Simulation summary

FeCo₇Cu₂Te₂ [P3m1], (0001) facet / r²SCAN / E_surf: 0.1 J/m2